Simulation summary

HSE06 hybrid DFT predicts that Fe substituting for Si in akimotoite (MgSiO3) in R-3 (25% Fe) has a net spin moment of the cell of 2 μB and a largest spin moment on one atom of 2.037 μB.
r2SCAN meta-GGA gives a neutral Mo-on-W antisite (next to 9 Co, 1 Mo and 2 W) in W2MoCo3 in Pmm2 (36-atom cell, from the pure elements) a formation energy of -0.01 eV.
HSE06 hybrid DFT gives scandium substituting for titanium (Sc_Ti) in Ti2GaC MAX phase (on 1 of 16 sublattice sites) a density of states within about 0.4 eV of the Fermi level of 0.285 states/eV per atom.
optB88-vdW gives a neutral Ti vacancy (14-fold site) in ScTi4Rh5 in P4/mmm (40-atom cell) a density of states within about 0.4 eV of the Fermi level of 1.013 states/eV per atom.